When O substituting for S in Ag3SbS2Se2 in C2 (1 in 8) is calculated with r2SCAN, the unit-cell parameter a is 12.85 Å, the b-axis length is 5.812 Å, the c-axis length is 6.014 Å, the ⟨dNN⟩ (dopant site, 4-fold coordination) is 2.397 Å and the per-atom volume change ΔV/V0 is -3.172 %.

We ran PBEsol on AlIn4As3Sb2 in No. 8 and found that its atomic volume is 29.4 A^3/atom.

We ran r2SCAN on neutral antisite Ru on the Bi sublattice (Ru_{Bi}) in Bi2RuSc6 in No. 189 (27-atom cell) and found that its near-Fermi-level density of states (DOS, window half-width ≈ 0.4 eV) is 0.895 states/eV per atom.

When a neutral Al vacancy (5-fold site) in LaPtPdAl2 in P4/nmm (30-atom cell, from the pure elements) is calculated with r2SCAN, the formation energy is 1.86 eV.

When strontium dithionate in No. 146 is calculated with rVV10, the computed electronic band gap is 4.91 eV.

We ran PBEsol on RuNiBaGe2 in No. 119 and found that its heat of formation is -0.49 eV atom⁻¹.

When TiZrS2Se2 in No. 10 is calculated with r2SCAN+D3(BJ) (remark: doubtful: the gap is so narrow that the bands may be crossed or inverted), the computed electronic band gap is 0.04 eV.

We ran HSE06 on ScZr8 in I4/mmm (remark: doubtful: it includes the strain energy of another functional's geometry) and found that its heat of formation is 0.08 eV atom⁻¹.

When the (100) facet of Cu2Ag7 in No. 12 (17.3 Å film) is calculated with r2SCAN+SOC, the near-Fermi-level density of states (DOS, window half-width ≈ 0.2 eV) is 0.283 states/eV per atom.

When the (11-20) facet of Zr2O in No. 164 (8.2 Å film) is calculated with HSE12 (remark: doubtful: it includes the strain energy of another functional's geometry), the E_surf is 1.97 J/m^2.

We ran rev-vdW-DF2 on a substitutional Pb impurity at the Al site (Pb_{Al}) (next to 8 Al, 2 Mo and 2 Nb) in Al9MoNbTa in No. 42 (1 in 27) and found that its near-Fermi-level density of states (DOS, window half-width ≈ 0.4 eV) is 0.366 states/eV per atom.

We ran SevenNet-l3i5 (machine-learned potential) on Zn2CaRb2Se4 in No. 12 (remark: without LO-TO splitting) and found that its ω_max(Γ) is 225 cm-1.

We ran HSE06 on the (100) facet of GaInTe3 in No. 5 (6.4 Å film) and found that its computed electronic band gap is 1.19 eV.

We ran TASK on the (110) facet of HgCdS2 in No. 122 (6.2 Å film) and found that its valence band maximum below the vacuum level is 5.88 eV.

When Zr2MoRh in P4/mmm is calculated with HISS, the near-Fermi-level density of states (DOS, window half-width ≈ 0.4 eV) is 0.618 states/eV per atom.

When the (100) facet of neptunium diarsenide in No. 129 (5.9 Å film) is calculated with r2SCAN, the near-Fermi-level density of states (DOS, window half-width ≈ 0.2 eV) is 0.893 states/eV per atom, the spin polarisation of the electronic states near the Fermi level is 21.29 % and the largest local magnetic moment (spin contribution) is 3.546 μB.

When the (100) facet of AlPt8 in No. 139 (16.5 Å film) is calculated with LDA, the electron work function is 5.25 eV.

When HfScZr6Sb4P4 in Cm is calculated with HSE06, the computed electronic band gap is 0.00 eV.

When a neutral vacancy on the Ga sublattice (V_{Ga}) (next to 3 P and 1 Sb) in Ga3In2PSb4 in No. 8 (30-atom cell, from the pure elements) is calculated with SCAN+rVV10 (remark: doubtful: it includes the strain energy of another functional's geometry), the formation energy is 2.38 eV.

We ran SOGGA on MgNbGa2 in P4/mmm and found that its near-Fermi-level density of states (DOS, window half-width ≈ 0.4 eV) is 0.568 states/eV per atom.

We ran r2SCAN on a substitutional Si impurity at the C site (Si_{C}) in InYb3C in No. 221 (1 in 7) and found that its unit-cell parameter a is 4.961 Å, its ⟨dNN⟩ (dopant site, 6-fold coordination) is 2.699 Å and its per-atom volume change ΔV/V0 is 4.427 %.

We ran PBEsol on ZnYGe in No. 194 and found that its near-Fermi-level density of states (DOS, window half-width ≈ 0.4 eV) is 0.246 states/eV per atom.

We ran LDA on Se substituting for Br in Y2O2BrI in P4mm (1 in 4) (remark: doubtful: it includes the strain energy of another functional's geometry) and found that its substitution energy E_sub is 2.81 eV.

We ran HSE06 on neutral antisite Zr on the W sublattice (Zr_{W}) in MoWZr2C4 in No. 10 (32-atom cell) and found that its near-Fermi-level density of states (DOS, window half-width ≈ 0.4 eV) is 0.263 states/eV per atom.